Computed values

Mn3Pd5 (Cmmm) / r²SCAN / volume 14.8 Å³ per atom
Nb3Be2 (P4/mbm) / r²SCAN / volume 14.2 Å³ per atom